DFT results

formula & case & method & remark & result \\
\hline
hydroxylated monoclinic HfO2(-111) with terminal and bridging OH densities of 2.3 and 2.3 nm⁻² respectively & band of the skeletal bend at C bonded to C and three F (mixed with the antisymmetric C-F stretch of CF bonded to C and two F; skeletal bend at C bonded to C and two O; the 2nd highest in wavenumber of 4 such; one mode per cell) at the reacting site after the step OH* + CF3COOH → O2CCF3* + H2O, cell area 1.3 nm² & PBEsol & not checked against measurements; the product may have lower forms & infrared intensity (per cell, field normal to the surface) 0.5 km/mol \\
uncovered (110) face of molybdenum & band of the rock of CH3 bonded to Al (mixed with the rock of CH3 bonded to Al and Mo; the higher in wavenumber of 2 such; one mode per cell) at the reacting site after the step AlMe3 → AlMe2* + Me*, cell area 1.1 nm² & PBEsol & not checked against measurements; the product may have lower forms & infrared intensity (per cell, field normal to the surface) 11 km/mol \\
(101)-oriented alpha-cristobalite SiO2 with 4.9 Q3 Si-OH surface sites per nm² & band of the Si-O stretch of OH bonded to Si (mixed with the bend of OH bonded to Si; motion of the slab's own bonds; the higher in wavenumber of 2 such; 2 modes per cell) at the reacting site before the step O-SiMe3* + AlMe2(OiPr) → O-AlMe(OiPr)* + SiMe4 (earlier: SiMe3(NMe2) binds at O-H and loses NMe2 as HNMe2), cell area 1.6 nm² & r2SCAN+rVV10 & not checked against measurements & infrared intensity (per cell, field normal to the surface) 11 km/mol \\
uncovered (0001) face of ruthenium & band of the twist of CH2 bonded to C and two Ru (one mode per cell) at the reacting site after the step Et* → CH2=CH2* + H* (earlier: Et is adsorbed alone), cell area 1.0 nm² & rev-vdW-DF2 & not checked against measurements; the product may have lower forms & infrared intensity (per cell, field normal to the surface) 1.6 km/mol \\
a-InGaZnO4 with 6.9 surface OH sites per nm² & band of the Si-N stretch of NH bonded to C and Si (mixed with the rock of SiH2 bonded to N and O; one mode per cell) at the reacting site before the step O-SiH2(NHtBu)* + H2O → O-SiH2(OH)* + tBuNH2 (earlier: SiH2(NHtBu)2 binds at O-H and loses NHtBu as tBuNH2), cell area 1.2 nm² & rev-vdW-DF2 & not checked against measurements; one small patch, and a learned potential made the glass & infrared intensity (per cell, field normal to the surface) 5.6 km/mol \\
β-Si3N4(0001) with 6.0 NH2/nm² and 6.0 NH/nm² & band of the twist of NH2 bonded to Hf and Si (mixed with the rock of NH2 bonded to Hf and Si; the lower in wavenumber of 2 such; one mode per cell) at the reacting site before the step N-H* + N-Hf(NH2)3* → (N)2Hf(NH2)2* + NH3 (earlier: HfCl4 binds at N-H and loses Cl as HCl, then NH3 replaces the grafted group's Cl with NH2, releasing HCl (three times)), cell area 1.5 nm² & PBEsol & not checked against measurements; rough, from few k-points & infrared intensity (per cell, summed over both in-plane directions) 160 km/mol \\
hydroxylated hexagonal La2O3(0001) at a coverage of 10.0 OH per nm² & band of the Mo-O stretch of O bonded to Mo (one mode per cell) at the reacting site after the step O-H* + MoO2Cl2 → O-MoO2Cl* + HCl, cell area 1.2 nm² & PBEsol & not checked against measurements; one of several forms of this termination; the product may have lower forms & infrared intensity (per cell, field normal to the surface) 45 km/mol \\
Si(100)-(2×1), with one NH2 and one H on each dimer, and every NH2 on the same side of the row & band of the Si-H stretch of SiH bonded to three Si (one mode per cell) at the reacting site before the step N-H* + Hf(NEtMe)4 → N-Hf(NEtMe)3* + HNEtMe, 1.2 nm² cell & rev-vdW-DF2 & not checked against measurements & infrared intensity (per cell, field normal to the surface) 21 km/mol \\
Ge(100)-(2×1) with the dangling bond of each dimer atom saturated by H & band of the skeletal bend at N bonded to two C and Ge (mixed with the skeletal bend at Ge bonded to three Ge and N; the higher in wavenumber of 2 such; one mode per cell) at the reacting site after the step Ge-H* + Hf(NEtMe)4 → Ge-NEtMe* + HfH(NEtMe)3, cell area 1.3 nm² & PBEsol & not checked against measurements; the product may have lower forms; rough, from few k-points & infrared intensity (per cell, summed over both in-plane directions) 38 km/mol \\
(10-10) face of GaN whose topmost Ga atoms each carry one NH2 and whose topmost N atoms each carry one H & band of the symmetric Si-C stretch of CH3 bonded to Si (one mode per cell) at the reacting site after the step N-H* + SiMe3(NMe2) → N-SiMe3* + HNMe2, cell area 1.0 nm² & PBEsol & not checked against measurements; another conformer than in r2SCAN+rVV10; the product may have lower forms & infrared intensity (per cell, field normal to the surface) 0.0 km/mol \\
hydroxylated α-Al2O3(0001), with 15.3 bridging OH per nm² & band of the O-H stretch of hydrogen-bonded OH bonded to two Al (the lower in wavenumber of 2 such; one mode per cell) at the reacting site before the step O-H* + O-HfCl3* → (O)2HfCl2* + HCl (earlier: HfCl4 binds at O-H and loses Cl as HCl), 1.4 nm² cell & PBEsol & not checked against measurements & infrared intensity (per cell, field normal to the surface) 8.0 km/mol \\
bare Ir(111) & band of the antisymmetric deformation of CH3 bonded to N (mixed with the umbrella of CH3 bonded to N; the lower in wavenumber of 2 such; one mode per cell) at the reacting site after the step Hf(NMe2)4 → Hf(NMe2)3* + NMe2*, 1.0 nm² cell & r2SCAN+rVV10 & not checked against measurements; the product may have lower forms & infrared intensity (per cell, field normal to the surface) 0.0 km/mol \\